compound & symmetry & case & theory & remark & initial-state chemical shift of the oxygen 1s binding energy, referenced to the perfect lattice, for the atom with the higher value of 2 distinct kinds lying 3.4 Å from the centre of the defect [eV] \\
\hline
wurtzite ZnO & P63mc & Al on Zn's site next to Cu on Zn's site, charge 0 & r²SCAN & such values missed their lab check & 0.35 \\